r2SCAN+U predicts that Mg3NiO4 (space group Pm-3m) (remark: without scattering by spins) has a κl,avg (300 K, isotopically pure, BTE, r²SCAN+U) of 40.23 W/m·K. HSE06+D3 gives ilmenite-type CdSnO3 a theoretical direct band gap of 3.04 eV, a crystal density of 7.31 g/cm^3 and an energy relative to competing phases of 2 meV per atom. In experiments on CdSnO3 (R-3), the band gap is 3.07 eV (ilmenite). In experiments on CdSnO3 (perovskite type, Pnma), the density is 7.615 g/cm³ (X-ray cell volume).